Computed values

Q: What does MACE-MPA-0 (machine-learned potential) give for BiFe2AlO6 (R3)?
A: The shear modulus (Hill average) is 60.48 GPa, the Young's modulus (Hill average) is 160.6 GPa, the elastic constant C11 is 262.4 GPa, the elastic constant C12 is 128.7 GPa, the elastic constant C13 is 99.36 GPa and the elastic constant C33 is 227.9 GPa.

Q: What does MACE-MPA-0 (machine-learned potential) give for L12 PtFe$_{3}$ (Pm$\bar{3}$m, cubic)?
A: The shear modulus (Hill average) is 47.99 GPa, the Young's modulus (Hill average) is 131.4 GPa, the elastic constant C11 is 191.5 GPa, the elastic constant C12 is 155.9 GPa, the elastic constant C44 is 90.75 GPa and the Poisson's ratio (Hill average) is 0.369.